{"compound": "CaBi2GeO6", "space_group": "R3", "system": "on the lattice of CaBi2NbO6", "method": "GW (G0W0@HSE06)", "strong-absorption onset (α = 10 μm⁻¹) [eV]": 4.327, "spectral reflectance at 589 nm [%]": 15.48, "index of refraction at 589 nm": 2.297, "extinction coefficient κ (λ = 589 nm)": 0.000, "index of refraction at 193 nm": 2.387, "extinction coefficient κ (λ = 193 nm)": 1.591}